Task: estimate the r2SCAN+rVV10//rev-vdW-DF2 result for the dissociation of adsorbed CO into C and O adatoms on Ir(211) at an initial O coverage of 3.7 nm⁻² (1.09 nm² surface supercell) (remark: not checked against measurements).
Answer: energy of reaction with all species adsorbed separately 1.92 eV

Task: estimate the ωB97M-V/SMD//B3LYP-D4 with no outer waters result for the aqueous conversion of [Cu(H2PO4)(H2O)3] (roughly tetrahedral, singlet, ligand bound by 1 phosphoryl O, protonated at phosphoryl O ×2) to [Cu(H2PO4)(H2O)2] (T-shaped, singlet, ligand bound by 1 phosphoryl O, protonated at phosphoryl O ×2) (balanced by liquid water; ligand, in any protonation state: phosphate) (remark: not checked against measurements).
Answer: Gibbs energy change under standard-state conditions at 25 °C -12.8 kJ mol⁻¹

Q: What does PBEsol on r2SCAN geometries give for a substitutional Ag impurity at the Al site (AgAl) in TiAl₃ (titanium trialuminide) (I4/mmm) (lowest-energy inequivalent site) (remark: not checked against measurements)?
A: The E_sol(Ag), μ_Ag = E_bulk(Ag), μ_Al = E_bulk(Al) is 0.89 eV.

Task: estimate the CCSD(T)//ωB97X-D3(BJ) result for the gas-phase ion-pair formation e⁻ + BMe(OMe)2 → B(OMe)2⁺ + CH3⁻ + e⁻ (remark: not checked against measurements).
Answer: thermodynamic energy threshold E_thr at 0 K 10.49 eV